Crystal, System, Method, Remark, Result
"amorphous Si2N2O terminated with 1.7 NH2, 3.4 OH and 3.4 NH per nm²", "surface N atom (bonded to 2 H, and to O of the adsorbate; donating an H bond to O; 0.7 Å above the adsorbate-free surface's top heavy atom) beside reacted O3 (split into O2 (on Si) and H2NO (with NH2 from the slab, with no bond to the surface)), coverage 0.85 per nm²", r2SCAN ΔSCF on r2SCAN+rVV10 geometries, "its lab check passed, but had no case like this; one small patch, and a learned potential made the glass; the surface is metastable, as it has a lower form; other products may be lower", initial-state contribution to the substrate-referenced nitrogen 1s binding-energy shift 3.86 eV
adsorbate-free Ta(110), "N atom (bonded to 2 C and Hf) of intact adsorbed HfCp(NMe2)3, coverage 0.81 per nm²", r2SCAN ΔSCF on r2SCAN+rVV10 geometries, "not checked against measurements; partly dissociated, with a bond stretched by over 18%", "initial-state part of the N 1s shift (relative to N bonded to 2 C and Hf in gaseous HfCp(NMe2)3, a mean over 3 such atoms, after adding the adsorbate-free surface's work function) 1.97 eV"
Si3N4/GaN (polar faces), N atom (bonded to 3 Si at 1.71 to 1.78 Å; 4.8 Å from the defect's centre; 5.3 Å into the amorphous Si3N4 from the interface at the N face (000-1) of GaN) at an N vacancy (charge 0; spin moment 1 μB; 5.1 Å into the amorphous Si3N4 from the interface at the Ga face (0001) of GaN) in a stack, PBEsol ΔSCF on HSE06 geometries, atoms' shifts narrowly missed their lab check; one small model of the interface; includes a wider rearrangement of the stack; atoms move off their sites; a lower structure may be missing, "N 1s core-level shift in the initial-state approximation, with respect to the same atom in the absence of the defect -0.26 eV; ΔE_B^final(N 1s), screening term only, vs. the same atom without the defect 0.01 eV"
pristine TiN (100) facet, "N atom (in C4H13N2Si; bonded to 2 C and Si, and to Ti of the surface) of the adsorbed product of the step SiH(NMe2)3 → SiH(NMe2)2* + NMe2*, coverage 0.86 per nm²", r2SCAN ΔSCF on r2SCAN+rVV10 geometries, not checked against measurements; the program warned about the relaxation's electronic state; the product may have lower forms, "initial-state part of the N 1s shift (relative to N bonded to 2 C and Si in gaseous SiH(NMe2)3, after adding the adsorbate-free surface's work function) 0.47 eV"
pristine GaN (10-10) facet, "N atom (bonded to N and O) of intact adsorbed N2O, coverage 1.01 per nm²", r2SCAN ΔSCF on r2SCAN+rVV10 geometries, not checked against measurements, initial-state part of the N 1s shift (relative to N bonded to N and O in gaseous N2O) -3.72 eV
clean C54-TiSi2(001), "N atom (bonded to 2 C and Hf) of intact adsorbed HfCp(NMe2)3, coverage 0.64 per nm²", r2SCAN ΔSCF on r2SCAN+rVV10 geometries, "not checked against measurements; the thin slab distorts; the surface is metastable, as it has a lower form; partly dissociated, with a bond stretched by over 18%; at best metastable, as a reacted form is lower", "initial-state part of the N 1s shift (relative to N bonded to 2 C and Hf in gaseous HfCp(NMe2)3, a mean over 3 such atoms, after adding the adsorbate-free surface's work function) 0.67 eV"
"hydroxylated hexagonal La2O3(0001), with 10.0 OH per nm²", "N atom (in C12H29N3Ta; bonded to 2 C and Ta; one of 2 alike) of the adsorbed product of the step O-H* + Ta(NtBu)(NEt2)3 → O-Ta(NtBu)(NEt2)2* + HNEt2, coverage 0.83 per nm²", r2SCAN ΔSCF on r2SCAN+rVV10 geometries, "not checked against measurements; one of several forms of this termination; the surface is metastable, as it has a lower form; the product may have lower forms", initial-state part of the N 1s shift (relative to N bonded to 2 C and Ta in gaseous Ta(NtBu)(NEt2)3) -0.77 eV